Computed values

When a neutral C_i center in Ba2Pd6SiP (R-3m) (30-atom cell) is calculated with BLYP, the density of states within about 0.4 eV of the Fermi energy is 0.327 states/eV per atom.
We ran EAM (force field) on the (100) surface plane of TiTaMo4 (Cmmm) (4.4 Å film) and found that its γ_surf is 1.98 J m⁻².
We ran DFT (PBEsol) on PtNiCu3 (Imm2) and found that its bulk modulus is 202 GPa.
We ran rVV10 on a Bi_Pt center (site 4 of 4) in VPt4S3Se7 (Cm) (12.5% Bi) and found that its a-axis length is 22.19 Å, its b lattice parameter is 3.739 Å, its lattice parameter c is 8.386 Å, its ⟨d⟩ from the doped site to its 6 NNs is 2.825 Å and its relative variation of the volume per atom is 3.588 %.
When a Co_Mn center (site 1 of 2) in Mn2FeNi (I-4m2) (1 in 16) is calculated with DFT (r2SCAN), the density of states within about 0.4 eV of the Fermi energy is 0.802 states/eV per atom and the electron spin polarization in an energy window around E_F is -56.50 %.
When NiCuF6 (R-3) is calculated with PET-OMat-S (machine-learned potential), the Hill shear modulus is 35.47 GPa, the Hill-averaged Young's modulus is 81.92 GPa, the stiffness matrix element C11 is 75.31 GPa, the stiffness matrix element C12 is -4.83 GPa, the stiffness matrix element C13 is 35.81 GPa and the stiffness matrix element C33 is 110.8 GPa.
When an Ag_Pt center in Fe2Co2PtNi7 (P4/mmm) (1 in 4) is calculated with DFT (r2SCAN), the a-axis length is 3.550 Å, the lattice parameter c is 10.70 Å, the ⟨d⟩ from the doped site to its 12 NNs is 2.577 Å and the relative variation of the volume per atom is 0.129 %.
We ran DFT (r2SCAN) on Y2N (R-3m) and found that its a-axis length is 3.510 Å, its lattice parameter c is 17.68 Å, its ρ is 5.064 g/cm3, its average nearest-neighbor distance ⟨d_NN⟩ is 2.426 Å and its min. internuclear distance is 2.426 Å.